First-principles data

## Ba2HgAsSb (0 1 0) surface (P21/m, no. 11), d_slab = 9.4 Å
HLE16 results
IP: 4.40 eV

## BeZnSe2 (0 1 0) surface (Pmc21, no. 26), d_slab = 6.6 Å
r2SCAN+D3(BJ) results
IP: 5.96 eV